Simulation summary

Na4BaAs2 in R-3m, No. 166, +3% biaxial strain in the (10-10) plane, other dimensions held / PBEsol / mean electron mass: 0.06 electron masses